Computed values

G0W0@r2SCAN run on BaGa12O19 [P63/mmc] finished: calculated E_g,dir − E_g (G0W0, no excitonic effects) = 0.00 eV
r2SCAN meta-GGA run on VZn [P4/mmm], (110) surface finished: γ_surf = 1.84 J/m²